Computed values

Within DFT-LDA, NbWCN [Cm] is found to have a smallest interatomic separation of 2.160 angstrom. Within r²SCAN, a rock-salt sodium chloride(001) slab [Fm3̄m] (film 11.2 angstroms in thickness) (remark: doubtful) is found to have a smallest interatomic separation of 2.763 angstrom. monoclinic CuNa₂F₄ [P2₁/c] was studied in GGA-PBEsol, where its smallest interatomic separation equals 1.902 angstrom. monoclinic NiCoSi₂ [P2₁] was studied in GGA-PBEsol, where its smallest interatomic separation equals 2.300 angstrom. monoclinic Al₆FeMo [C2/m] was studied in GGA-PBEsol, where its smallest interatomic separation equals 2.599 angstrom. monoclinic Mo₂W₃Nb₂ [C2/m] was studied in DFT-LDA, where its smallest interatomic separation equals 2.703 angstrom. Within GGA-PBE, monoclinic Ag₂Ni₅ [C2/m] is found to have a smallest interatomic separation of 2.418 angstrom. Within GGA-PBE, InCu3O2 [P2] is found to have a smallest interatomic separation of 1.831 angstrom.